(110)-oriented B1 Ga1 Ta4 surface (space group No. 124), 8.5 Å slab / DFT-r2SCAN / surface formation energy: 2.96 J/m²
(100)-oriented Mg3 Mn1 O4 surface (space group No. 139), 4.3 Å slab / BEEF-vdW (remark: not the ground state; doubtful: it includes the strain energy of another functional's geometry) / surface formation energy: 0.77 J/m²
(001)-oriented gadolinium disulfide surface (space group No. 14), 3.9 Å slab / PET-OMat-S+D3(BJ) (machine-learned potential) / surface formation energy: 0.73 J/m²
(110)-oriented C1 Mo1 Ti1 surface (space group No. 109), 4.5 Å slab / DFT-PBEsol / surface formation energy: 3.01 J/m²
(100)-oriented Ir1 P1 Zr1 surface (space group No. 62), 9.7 Å slab / HISS (remark: doubtful: it includes the strain energy of another functional's geometry) / surface formation energy: 2.67 J/m²
(110)-oriented Ba2 Pt3 surface (space group No. 64), 4.9 Å slab / PET-OMAD-S (machine-learned potential) / surface formation energy: 0.96 J/m²
(100)-oriented strontium molybdate surface (space group No. 63), 7.6 Å slab / DFT-PBEsol / surface formation energy: 0.23 J/m²
BaPdGe3 (space group I4mm), (100) surface, 9.1 Å film / DFT-HSE06 (remark: doubtful: it includes the strain energy of another functional's geometry) / surface formation energy: 0.73 J/m²
CuBiO3 (space group P21/c), (001) surface, 8.4 Å film / r²SCAN+D3(BJ)-ATM / surface formation energy: 0.50 J/m²
(10-11)-oriented 4H-elemental silver surface (space group No. 194), 6.6 Å slab / EAM (force field) / surface formation energy: 0.68 J/m²; vs measured: Ag (Fm-3m): mean surface energy 1.14 J/m²
(100)-oriented Ba1 Co2 Ga5 surface (space group No. 71), 4.0 Å slab / MACE-MPA-0 (machine-learned potential) / surface formation energy: 0.89 J/m²
(010)-oriented ordered Cd0.4Hg0.6S0.6Se0.4 surface (space group No. 44), 4.2 Å slab / SOGGA (remark: doubtful: it includes the strain energy of another functional's geometry) / surface formation energy: 0.22 J/m²
(110)-oriented Co7 Rh3 surface (space group No. 38), 7.8 Å slab / DFT-PBEsol / surface formation energy: 2.72 J/m²
(001)-oriented Rh1 Ta1 surface (space group No. 51), 4.8 Å slab / DFT-HSE06 (remark: doubtful: it includes the strain energy of another functional's geometry) / surface formation energy: 2.30 J/m²
RuRhNi2 (space group I-4m2), (100) surface, 3.6 Å film / r²SCAN+rVV10 / surface formation energy: 3.04 J/m²
(001)-oriented Cu2 Ni1 Ti1 surface (space group No. 129), 10.4 Å slab / PET-OMat-S (machine-learned potential) / surface formation energy: 2.03 J/m²
(100)-oriented B1 Ir1 N1 Sr1 surface (space group No. 129), 5.6 Å slab / MACE-MPA-0 (machine-learned potential) / surface formation energy: 1.54 J/m²
(001)-oriented Lu2 O5 Zr1 surface (space group No. 63), 5.4 Å slab / HISS+SOC (remark: doubtful: it includes the strain energy of another functional's geometry) / surface formation energy: 1.57 J/m²
(110)-oriented Ag1 Au1 Ca1 In1 surface (space group No. 216), 9.8 Å slab / SG4 / surface formation energy: 0.77 J/m²
(11-20)-oriented As1 Ba1 Tl1 surface (space group No. 156), 11.5 Å slab / DFT-r2SCAN / surface formation energy: 0.47 J/m²
(10-11)-oriented O6 Os2 Sr1 surface (space group No. 162), 3.4 Å slab / HISS+SOC (remark: doubtful: it includes the strain energy of another functional's geometry) / surface formation energy: 0.66 J/m²
(0001)-oriented Ge1 Mn3 surface (space group No. 194), 4.1 Å slab / MACE-MPA-0 (machine-learned potential) / surface formation energy: 1.49 J/m²
(10-10)-oriented In3 Pd2 Sc3 surface (space group No. 189), 19.2 Å slab / r²SCAN+rVV10+SOC (remark: doubtful: it includes the strain energy of another functional's geometry) / surface formation energy: 1.75 J/m²
(001)-oriented Al2 Au1 Zr1 surface (space group No. 63), 13.4 Å slab / r²SCAN+SOC (remark: doubtful: it includes the strain energy of another functional's geometry) / surface formation energy: 1.72 J/m²
(100)-oriented N2 O1 Zr2 surface (space group No. 139), 10.0 Å slab / r²SCAN+D3(BJ)-ATM / surface formation energy: 1.24 J/m²
(100)-oriented Cu2 Mn1 Pt1 surface (space group No. 139), 7.4 Å slab / DFT-HSE06 (remark: doubtful: it includes the strain energy of another functional's geometry) / surface formation energy: 1.59 J/m²
(010)-oriented Pb4 Se4 Sn1 Te1 surface (space group No. 8), 8.7 Å slab / DFT (LDA) (remark: doubtful: it includes the strain energy of another functional's geometry) / surface formation energy: 0.44 J/m²
(101)-oriented Cu1 Sc1 Y1 surface (space group No. 129), 11.1 Å slab / DFT-r2SCAN / surface formation energy: 1.31 J/m²
(11-20)-oriented Ag1 Hf1 Zn1 surface (space group No. 187), 6.8 Å slab / DFT-PBEsol / surface formation energy: 1.74 J/m²
MgW4Ir5 (space group P4/mmm), (110) surface, 5.9 Å film / DFT-PBEsol / surface formation energy: 3.38 J/m²
(001)-oriented aluminium phosphide surface (space group No. 136), 11.7 Å slab / WC (remark: doubtful: it includes the strain energy of another functional's geometry) / surface formation energy: 0.92 J/m²
(001)-oriented alpha-gallium(II) bromide surface, 10.0 Å slab / SevenNet-0 (machine-learned potential) / surface formation energy: 0.00 J/m²